[DFT-PBEsol] Ag5In2 (No. 2): density of states within about 0.2 eV of the Fermi level = 0.275 states/eV per atom
[DFT (LDA)] NaUO4 (R-3m): formation energy = -2.68 eV per atom
[DFT-PBEsol] CaIn2O4 (No. 227): mean electron effective mass = 0.30 electron masses
[DFT-r2SCAN] WMoS4, two-dimensional crystal: ionization potential = 5.99 eV
[DFT-PBEsol] MnFePtCo (Imm2), -3.6% uniaxial strain along [100], other dimensions held: mean distance to the nearest neighbour = 2.489 Å, shortest distance from Co to its first shell of neighbours = 2.472 Å, longest distance from Co to its first shell of neighbours = 2.611 Å
[DFT-r2SCAN] Mg2NiO3 (No. 71): volume = 9.1 Å³ per atom
[DFT (LDA)] Mg4ZnHgAs4 (No. 156), -4.5% uniaxial strain along [0001] (remark: doubtful: the gap is so narrow that the bands may be crossed or inverted): calculated smallest direct gap = 0.472 eV
[HSE06+D3] C6Al2Cl10N2S4 (No. 2), at 0.5 GPa: calculated smallest direct gap = 1.505 eV, hole mass (harmonic mean over directions) = 3.322 m_e
[DFT-PBEsol] NdIrAs (No. 109), on the lattice of NdIrP: density of states within about 0.2 eV of the Fermi level = 2.105 states/eV per atom, spin polarisation near the Fermi level = 73.75 %, largest spin moment on one atom = 2.950 μB
[MACE-MPA-0 (machine-learned potential)] Ti12CO3N2 (No. 35), at 2.5 GPa: volume = 12.3 Å³ per atom
[SevenNet-0 (machine-learned potential)] BaAuP (No. 187), +1% uniaxial strain along [0001]: volume = 26.7 Å³ per atom
[r2SCAN0] Sn3Br2I4 (P-3m1), at 2 GPa: calculated band gap = 2.82 eV